Computed values

When SnPtO₄ (space group P-42₁m, no. 113) is calculated with r²SCAN, the formation energy is -1.23 eV per atom.